First-principles data

Crystal, Space group, Method, Remark, "E_mix (ref. MoS2 and WS2, both R3m) [meV per atom]"
W2MoS6, Cm, LDA, doubtful: it includes the strain energy of another functional's geometry, -2.130